Simulation summary

Formula	Symmetry	System	Method	Remark	Result
orthorhombic AgPdSrBa	Amm2, No. 38	(001) plane strained biaxially by +2%	PBEsol	-	average DOS within approximately ±0.2 eV of the Fermi level 0.544 states/eV per atom; avg. Fermi velocity v_F 4.642 10⁵ m/s; E(ε) − E(0) 3.781 meV/atom; avg. in-plane stress (+ = tension) 0.992 GPa
rhombohedral ZrYP2	R-3m, No. 166	-	PBEsol	-	average DOS within approximately ±0.2 eV of the Fermi level 0.385 states/eV per atom; avg. Fermi velocity v_F 6.252 10⁵ m/s; arithmetic mean of the Voigt and Reuss shear moduli 73.12 GPa; polycrystalline Young's modulus (Hill) 181.8 GPa; C11 209.8 GPa; C12 58.07 GPa
cubic AgPtNb6	Pm-3, No. 200	-	r²SCAN	-	average DOS within approximately ±0.2 eV of the Fermi level 1.143 states/eV per atom
orthorhombic AlCoRu	Cmcm, No. 63	(001) plane strained biaxially by -0.8%	HSE12	-	average DOS within approximately ±0.2 eV of the Fermi level 0.253 states/eV per atom; spin polarization near the Fermi level -6.78 %; maximum site-projected spin moment 2.307 Bohr magnetons; E(ε) − E(0) 2.096 meV/atom; avg. in-plane stress (+ = tension) -3.078 GPa
TaNbSi	Fmmm	-	vdW-DF3-opt1	-	average DOS within approximately ±0.2 eV of the Fermi level 0.639 states/eV per atom
hexagonal CuHfGe	P-6m2, No. 187	-	r²SCAN	-	average DOS within approximately ±0.2 eV of the Fermi level 0.398 states/eV per atom; unscreened plasma energy averaged over polarisation directions 4.203 eV; bare in-plane plasma frequency ω_p,ab 3.916 eV; Drude plasma energy ħω_p along the c axis 4.725 eV; ⟨ρλ⟩ (orientational average) 14.73 10⁻¹⁶ Ω m²; ab-plane ρ × λ 17.16 10⁻¹⁶ Ω m²
orthorhombic AlGaNAs	P222_1, No. 17	-	rSCAN	doubtful: the average over energy may be far from the value at the Fermi level itself, and can even change the other way	average DOS within approximately ±0.2 eV of the Fermi level 0.148 states/eV per atom
tetragonal MoTi3	P4/nmm, No. 129	-	r²SCAN	doubtful	average DOS within approximately ±0.2 eV of the Fermi level 1.724 states/eV per atom
monoclinic Zr4Ti2N3	Cm, No. 8	fixed Ti2Nb4N3 cell	LAK	-	average DOS within approximately ±0.2 eV of the Fermi level 0.681 states/eV per atom
monoclinic La2Y2PSbBi2	P2/m, No. 10	(100) plane strained biaxially by +2.4%	MS-PBEl	-	average DOS within approximately ±0.2 eV of the Fermi level 0.147 states/eV per atom
Zr2AuGa	Pmm2	-	HSE06	-	average DOS within approximately ±0.2 eV of the Fermi level 0.488 states/eV per atom; avg. Fermi velocity v_F 4.226 10⁵ m/s
tetragonal Pd3Fe2Mn	P4/mmm, No. 123	fixed MnFe2Co3 cell	LDA	-	average DOS within approximately ±0.2 eV of the Fermi level 1.554 states/eV per atom; spin polarization near the Fermi level -41.38 %; maximum site-projected spin moment 3.013 Bohr magnetons
MgAu5As	P4/mmm	on the lattice of MgPt5As	PBEsol+SOC	doubtful	average DOS within approximately ±0.2 eV of the Fermi level 0.264 states/eV per atom
monoclinic AlPt2Co2	C2/m, No. 12	-	PBEsol	-	average DOS within approximately ±0.2 eV of the Fermi level 0.930 states/eV per atom; spin polarization near the Fermi level -50.70 %; arithmetic mean of the Voigt and Reuss shear moduli 76.35 GPa; polycrystalline Young's modulus (Hill) 205.4 GPa; maximum site-projected spin moment 1.544 Bohr magnetons; isotropic Poisson ratio (VRH) 0.345
ZrTaRu2	Fm-3m	-	optB88-vdW	-	average DOS within approximately ±0.2 eV of the Fermi level 0.928 states/eV per atom; avg. Fermi velocity v_F 3.826 10⁵ m/s
orthorhombic InAu2Ba2	Immm, No. 71	-	LDA	-	average DOS within approximately ±0.2 eV of the Fermi level 0.692 states/eV per atom